{"formula": "ordered Cs₀.₅K₀.₅MgSb₀.₅As₀.₅", "sg": "Imm2, #44", "xc": "r²SCAN", "shear sound speed (polycrystalline) [km s⁻¹]": 1.865, "Debye temperature from elastic constants [K]": 192.7}
{"formula": "SrRh₂Ga₂", "sg": "P4/nmm, #129", "case": "(100) slab, film 8.7 angstroms in thickness", "xc": "PBEsol", "surface energy γ [J/m^2]": 1.27}
{"formula": "Ra₂YMoO₆", "sg": "Fm-3m, #225", "case": "neutral H interstitial, supercell of 30 atoms", "xc": "rMS-RPBEl", "DOS near EF (about ±0.4 eV) [states/eV per atom]": 0.339}
{"formula": "MnPd4", "sg": "I4/m", "xc": "LDA", "remark": "not the ground state", "DOS near EF (about ±0.2 eV) [states/eV per atom]": 1.165, "spin polarization around the Fermi energy [%]": 24.11, "largest local magnetic moment (spin contribution) [Bohr magnetons]": 3.754}